Calculated properties

1. orthorhombic Au2CuPt (#65): DFT (r2SCAN) formation energy per atom -0.03 eV per atom
2. Cd2HgSeTe2 (Imm2): revTPSS (remark: doubtful: it includes the strain energy of another functional's geometry) formation energy per atom -0.30 eV per atom
3. Mg2STe (R3m): PET-OMAD-S (machine-learned potential) formation energy per atom -1.07 eV per atom
4. tetragonal MgMnPt2Sr (#119): DFT-PBEsol (remark: not the ground state) formation energy per atom -0.50 eV per atom
5. Sc2Se3 (R-3c): hybrid DFT (HSE06) formation energy per atom -1.92 eV per atom
6. tetragonal Cr2Ta3 (#139): hybrid DFT (HSE06) (remark: doubtful: the reference from which the result counts may be unsound) formation energy per atom 0.33 eV per atom
7. monoclinic AlAsB3Sb3 (#6): DFT-PBEsol formation energy per atom 0.34 eV per atom
8. monoclinic ordered Ga0.2Al0.8Sb (#8): DFT (r2SCAN) formation energy per atom -0.26 eV per atom
9. monoclinic Mg3Nb2O8 (#12): DFT (r2SCAN) formation energy per atom -2.95 eV per atom
10. orthorhombic AsCaCdSbSr (#36): PET-OMat-S (machine-learned potential) formation energy per atom -0.89 eV per atom
11. orthorhombic CdSb2 (#33): PBEsol+D3(BJ) (remark: doubtful: it includes the strain energy of another functional's geometry) formation energy per atom 0.17 eV per atom
12. orthorhombic ordered Rb0.5Cs0.5NaSe0.5S0.5 (#44): DFT-PBEsol formation energy per atom -1.10 eV per atom
13. tetragonal Co2RhSn (#123): hybrid DFT (HSE06) formation energy per atom -0.33 eV per atom
14. orthorhombic MgO5Si2 (#63): DFT (LDA) (remark: doubtful: it includes the strain energy of another functional's geometry) formation energy per atom -3.03 eV per atom
15. monoclinic Mg2S2SeTe3Zn4 (#5): DFT-PBEsol formation energy per atom -0.73 eV per atom
16. monoclinic As3Cd3S2Sc3Se (#8): hybrid DFT (HSE06) formation energy per atom -0.98 eV per atom
17. rhombohedral Al4BPSb4 (#160): DFT (r2SCAN) formation energy per atom -0.10 eV per atom
18. CaCuIn5 (P4/mmm): PET-OMat-S (machine-learned potential) formation energy per atom -0.19 eV per atom
19. RhIn2 (I4/mcm): DFT (LDA) formation energy per atom -0.36 eV per atom
20. tetragonal PbSi6Sn (#111): PET-OMAD-S (machine-learned potential) formation energy per atom 0.20 eV per atom
21. monoclinic ordered Y2Se1.5S0.5Te (#5): r2SCAN+SOC formation energy per atom -2.07 eV per atom
22. rhombohedral ordered Ga0.25Al1.75NAs (#160): DFT (r2SCAN) formation energy per atom -0.60 eV per atom
23. orthorhombic CuIr2Sc3 (#65): vdW-DF-cx (remark: doubtful: it includes the strain energy of another functional's geometry) formation energy per atom -0.81 eV per atom
24. tetragonal CaNbP (#129): PET-MAD-S 1.6 (machine-learned potential) formation energy per atom -0.95 eV per atom